Simulation summary

compound & space group & system & theory & remark & result & measured \\
\hline
LiSr2IrO6 & I4/m & - & DFT-r2SCAN & the magnetic order is undecided & magnetization M 0.20 μB/atom & - \\
rutile TiO$_{2}$ & - & - & DFT-PBEsol & - & theoretical density 4.28 g/cm³; energy relative to competing phases 21 meV atom⁻¹ & density 4.23 g/cm³ (rutile, natural mineral) \\
trigonal IrTi$_{4}$B$_{3}$C$_{2}$ & P$\bar{3}$m1 & (0001) face & DFT-r2SCAN & - & work function Φ 4.81 eV & - \\
L10 AuPd & P4/mmm & (101) face & DFT-r2SCAN & - & work function Φ 5.32 eV & - \\
monoclinic KC$_{3}$ON$_{4}$H & C2/c & - & DFT-r2SCAN & - & theoretical density 2.11 g/cm³; energy relative to competing phases 40 meV atom⁻¹; cohesive energy per atom 5.27 eV per atom & - \\
wolframite-type TaGaO$_{4}$ & - & (011) face & DFT-r2SCAN & - & surface formation energy 1.16 J/m² & - \\
monoclinic K$_{5}$As$_{4}$ & C2/m & - & DFT-PBEsol & - & magnetization M 0.00 μB/atom & - \\
orthorhombic In$_{4}$Zn$_{5}$As$_{4}$Te$_{5}$ & Imm2 & - & r2SCAN+rVV10 & - & bulk modulus K 55 GPa & - \\
CoCdGe & P4/nmm & - & DFT-r2SCAN & - & shear modulus of elasticity 34 GPa; Young's modulus E 92 GPa & - \\
hexagonal Ga$_{3}$Nb$_{2}$Zr$_{3}$ & P6$_{3}$/mcm & - & DFT-r2SCAN & - & heat of formation -0.57 eV per atom & - \\
AuIn & Fm-3m & - & DFT-r2SCAN & - & shear modulus of elasticity 11 GPa; Young's modulus E 31 GPa & - \\
rhombohedral TiScC$_{2}$ & R$\bar{3}$m & dilute Cu solute & DFT-r2SCAN & - & dissolution energy of copper 0.81 eV; Cu solution enthalpy at saturation 0.83 eV; Cu solute misfit volume ΔV 11.2 Å³; heat of solution at saturation minus that from the element 0.02 eV & - \\